[DFT (PBE)] tetragonal potassium indium telluride (KInTe2) (space group I4/mcm, tetragonal), +4.5% (110) biaxial strain: electron effective mass = 0.36 m_0
[DFT (PBEsol)] monoclinic Ge3Si3N8 (space group Pm, monoclinic), -2% (001) biaxial strain: electron effective mass = 0.43 m_0
[WC] LiScSe2 (space group Imma): electron effective mass = 0.41 m_0
[BKS (force field)] orthorhombic SiO2 (space group Fddd, orthorhombic), +0.5% (001) biaxial strain: E_strained − E_unstrained = 0.299 meV/atom, average in-plane normal stress (+ tensile, − compressive) = 0.701 GPa
[SCAN] orthorhombic WMn intermetallic (space group Cmm2, orthorhombic): electronic density of states near the Fermi level (within about 0.2 eV) = 0.789 states/eV per atom, spin polarization ratio near the Fermi energy = 31.15 %, largest on-site spin moment = 1.989 Bohr magnetons
[r2SCAN meta-GGA] Cu3Sn (space group P-6m2): electronic density of states near the Fermi level (within about 0.2 eV) = 0.390 states/eV per atom, average Fermi velocity = 7.882 10⁵ m/s
[optB88-vdW] Mo4S7Se (space group P3m1), -1.5% biaxial strain in the (0001) plane, other dimensions held: hole effective mass (harmonic mean over directions) = 1.085 m_0
[PET-MAD-S 1.6 (machine-learned potential)] trigonal indium gallium nitride (In2GaN3) (space group P3m1, trigonal): GH = 64.06 GPa, isotropic Young's modulus in the Voigt–Reuss–Hill (VRH) scheme = 168.2 GPa, C11 = 249.5 GPa, C12 = 102.0 GPa, C13 = 85.03 GPa, C33 = 304.3 GPa
[DFT (PBE)] rhombohedral indium gallium arsenide (InGa6As7) (space group R3m, rhombohedral) (remark: doubtful: it includes the strain energy of another functional's geometry): formation energy per atom = -0.31 eV/atom
[r2SCAN meta-GGA] hexagonal CaHgGeSb2 (space group P-6m2, hexagonal), -0.8% (0001) biaxial strain: average volume per atom = 30.6 A^3/atom
[PET-OMat-S (machine-learned potential)] cubic MoTi2Al intermetallic (space group Fm-3m, cubic): formation energy per atom = -0.32 eV/atom
[CHGNet 0.3.0 (machine-learned potential)] cubic strontium vanadium oxide (Sr3VO4) (space group Pm-3m, cubic): average volume per atom = 16.0 A^3/atom
[DFT (PBE)] rhombohedral zirconium titanium chromium nitride (ZrTi2Cr2N5) (space group R3m, rhombohedral), +2% uniaxial deformation along [0001]: electronic density of states near the Fermi level (within about 0.2 eV) = 0.356 states/eV per atom, spin polarization ratio near the Fermi energy = -21.96 %, largest on-site spin moment = 2.379 Bohr magnetons, E_strained − E_unstrained = 3.495 meV/atom, uniaxial stress (tension positive) = 5.992 GPa
[DFT (PBEsol)] orthorhombic TaW intermetallic (space group Cmmm, orthorhombic), -1.2% (100) biaxial strain (remark: without LO-TO splitting): maximum zone-center phonon frequency (no LO-TO splitting) = 205 1/cm
[r2SCAN meta-GGA] orthorhombic hafnium zirconium nitride (Hf3ZrN2) (space group Amm2, orthorhombic), at p = 5 GPa: electronic density of states near the Fermi level (within about 0.2 eV) = 0.394 states/eV per atom
[vdW-DF-cx] rutile NbO2 (space group P42/mnm): electronic density of states near the Fermi level (within about 0.2 eV) = 0.504 states/eV per atom
[RPBE] willemite-II Si3N4 (remark: doubtful): hole effective mass (harmonic mean over directions) = 1.384 m_0
[DFT (PBE)] tetragonal strontium niobium titanium oxide (Sr2NbTiO6) (space group P4/mmm, tetragonal), +0.8% uniaxial deformation along [001]: electronic density of states near the Fermi level (within about 0.2 eV) = 0.205 states/eV per atom, E_strained − E_unstrained = 0.642 meV/atom, uniaxial stress (tension positive) = 2.194 GPa
[PW91] tetragonal potassium magnesium arsenide (KMgAs) (space group P4/nmm, tetragonal): formation energy per atom = -0.77 eV/atom
[DFT (PBE)] Sc2O3 (space group R-3m), on the lattice of V2O3: computed band gap = 1.94 eV; vs measured: unstrained Sc2O3 (cubic, Ia-3): band gap 6.0 eV
[r2SCAN meta-GGA] TiZr4N5 (space group Immm): crystallographic density Dx = 6.901 g cm⁻³, average nearest-neighbor distance = 2.240 Å, a = 3.202 Å, cell length b = 4.536 Å, length of lattice vector c = 16.00 Å, ⟨d⟩ from the Ti site to its 6 NNs = 2.228 Å
[BLYP] wurtzite GaAs: incompressibility = 51 GPa; vs measured: GaAs (zincblende, F-43m): bulk modulus 75.3 GPa
[DFT (PBE)] trigonal zirconium titanium nitride (ZrTiN2) (space group P3m1, trigonal): average volume per atom = 10.9 A^3/atom
[DFT (PBE)] klockmannite CuSe (space group P6_3/mmc, hexagonal), +1.5% (0001) biaxial strain: strain component in the direction normal to (0001) = -0.582 %